the electron-capture-induced dissociation of vapor-phase Co(OAc) into OAc and Co⁻ was studied in PBE0-D3(BJ)//ωB97X-D3(BJ) (remark: not checked against measurements), where its thermochemical threshold energy at 0 K equals 2.74 eV.

Ti on In's site in bixbyite In2O3 (Ia-3) (on the 24d site with 6 O neighbours at a mean 2.19 Å) was studied in DD-RSH-CAM (remark: this charge state isn't settled), where its distance from the Ti atom to its nearest neighbour, O (charge +1) equals 1.94 Å and its displacement of the Ti atom from the lattice site (charge +1) equals 0.01 Å.

a single gas-phase pair of neutral Ag and La atoms (lowest electronic state found, relative to the separated-atom limit) was studied in scalar-relativistic LDA (remark: not checked against measurements), where its interaction energy (0.35 Å apart) equals 9542.5 eV, its interaction energy (0.4 Å apart) equals 6646.3 eV, its interaction energy (0.45 Å apart) equals 4776.5 eV, its interaction energy (0.5 Å apart) equals 3510.5 eV, its interaction energy (0.6 Å apart) equals 1944.8 eV and its interaction energy (0.7 Å apart) equals 1128.0 eV.

Within ωB97M-V/SMD//B3LYP-D4 with no outer waters, the formation of [Pb(NH3)6]²⁺ from [Pb(NH3)5]²⁺ and NH3 in water (remark: this method missed its lab check; the method's mean absolute error on like measurements is 8.1 log units) is found to have a log10 of the binding constant at 25 °C of -2.6 and a standard Gibbs energy of reaction at 25 °C of 14.9 kJ/mol.

a Ga dangling bond (backed by two As and one O) near the interface of Al2O3 on Ga-terminated GaAs(001) (0.8 Å into the GaAs from interface 1, the upper cation-terminated (001) face of GaAs against Al2O3, total charge -1, reaction: Ga-H + H in a bond of the channel → bare Ga + H2) was studied in HSE06 (remark: one path at one site in one model; the H2 is bound to the site; an end point may not be fully relaxed; not checked against measurements), where its reverse barrier equals 0.12 eV.

The carbon interstitial (C_i) in bixbyite O3Sc2 was studied in r2SCAN with HSE06 band edges (remark: a lower state may be missing; an unsure finite-size correction; such peaks were too low in GaN), where its emission peak if radiative (electron capture at charge +4) equals 1.28 eV.

Within r2SCAN+rVV10, single Sc atom on free-standing graphene with a C monovacancy whose 3 edge atoms are substituted by N (transition-state structure for through-plane migration across the sheet) (remark: an electronic state is unsure; the saddle is unconfirmed) is found to have a deformation energy of the sheet of 4.72 eV.

Within HSE06, oxygen interstitial close to the amorphous HfO2/amorphous SiO2 interface (0.7 Å from interface 2 in the amorphous SiO2 layer, with 1 Hf and 1 Si nearest neighbors at charge 0 versus 2 Hf and 1 Si at charge -2) (remark: one site in one model; the defect moves or rebonds away from this site) is found to have a net spin moment (charge state 0) of 0.00 μB, a length of the O atom's shortest bond, to Si (charge state 0) of 1.624 Å and an intrinsic atomic orbital (IAO) charge of the O atom (charge state 0) of -0.82 e.

Within BEEF-vdW on rev-vdW-DF2 geometries, an ordered monolayer of the alkyne C20H38 (R-C≡CH → RCC* + ½ H2, R = octadecyl) on bare Ru(0001) surface (surface density 4.54 molecules per nm², 2 in each cell) (remark: not checked against measurements) is found to have a reaction energy per molecule (from the uncoated surface and the gas, negative if favourable) of -3.04 eV and a work function of the uncoated surface of 5.23 eV.

Within scalar-relativistic PBE0, a single gas-phase pair of neutral Se and Ta atoms (lowest electronic state found, relative to the separated-atom limit) (remark: not checked against measurements) is found to have an interaction energy (0.35 Å apart) of 8517.0 eV, an interaction energy (0.4 Å apart) of 5787.8 eV, an interaction energy (0.45 Å apart) of 4071.8 eV, an interaction energy (0.5 Å apart) of 2928.4 eV, an interaction energy (0.6 Å apart) of 1537.7 eV and an interaction energy (0.7 Å apart) of 848.2 eV.

Within r2SCAN + Boltzmann transport with a constant mean free path, intermetallic Lu2Au (Pnma) (at the r2SCAN equilibrium geometry, lattice constants ordered b < a < c) (remark: this method missed its lab check; the mean Hall coefficient's sign depends on the scattering that is assumed; the bands' parts of the mean Hall coefficient nearly cancel, so unequal scattering could change even its sign) is found to have an ordinary weak-field Hall coefficient at 295 K (negative if electron-like) (field along a) of 8.51 ×10⁻¹⁰ m³/C, an ordinary weak-field Hall coefficient at 295 K (negative if electron-like) (field along b) of -18.0 ×10⁻¹⁰ m³/C, an ordinary weak-field Hall coefficient at 295 K (negative if electron-like) (field along c) of 11.1 ×10⁻¹⁰ m³/C and an ordinary weak-field Hall coefficient at 295 K (negative if electron-like) (averaged over directions) of 0.543 ×10⁻¹⁰ m³/C.

the Si–N scission of a water-solvated silicon nitride cluster (Si(NHSiH3)2(OH)-NHSiH3) by HF in combination with the H3O⁺ cation (3 additional explicit water molecules, 1 M preassociated etchant, associative pathway) was studied in ωB97M-V/C-PCM//B3LYP-D4 (remark: this method missed its lab check; the change with temperature is unreliable; ωB97M-V's Si-N barriers are far below those from measured etch rates), where its log10 of the Eyring rate per bond in s⁻¹ (80 °C, 1 mol/L of preassociated etchant) equals 7.3.